Computed values

- Sc2ZnAl2 [P4/mbm], Ga substituting for Al, 1 in 16: HSE average DOS within approximately ±0.4 eV of the Fermi level 0.368 states/eV per atom
- Ba2MgAu [R3m]: rev-vdW-DF2 average DOS within approximately ±0.4 eV of the Fermi level 0.981 states/eV per atom
- hexagonal W$_{2}$N$_{3}$ [P6$_{3}$/mmc, No. 194], point defect Nb$_{\mathrm{W}}$, 1 in 16: r²SCAN+rVV10 average DOS within approximately ±0.4 eV of the Fermi level 0.354 states/eV per atom
- triclinic Cu$_{2}$C$_{3}$S$_{3}$ [P$\bar{1}$, No. 2], point defect Be$_{\mathrm{S}}$ (site 1 of 3), 1 in 12: WC average DOS within approximately ±0.4 eV of the Fermi level 0.177 states/eV per atom
- NaLi2CrO4 [I-42m], neutral Li-on-Cr antisite, 32-atom cell: GGA-PBEsol average DOS within approximately ±0.4 eV of the Fermi level 0.363 states/eV per atom, spin polarisation of the electronic states near the Fermi level -39.87 %, net spin magnetic moment per cell 1.003 Bohr magnetons, max. atomic spin moment m$_{s}$ 0.244 Bohr magnetons
- trigonal Au$_{3}$In$_{4}$Bi$_{3}$ [P3m1, No. 156]: MS-B86bl average DOS within approximately ±0.4 eV of the Fermi level 0.408 states/eV per atom
- cubic Ta$_{4}$GaTe$_{4}$Se$_{4}$ [F$\bar{4}$3m, No. 216]: GGA-PBEsol average DOS within approximately ±0.4 eV of the Fermi level 0.583 states/eV per atom
- trigonal TaPtS$_{2}$Se$_{2}$ [P3m1, No. 156], point defect V$_{\mathrm{Se}}^{0}$ (next to 3 Pt), 24-atom cell: rVV10 average DOS within approximately ±0.4 eV of the Fermi level 0.433 states/eV per atom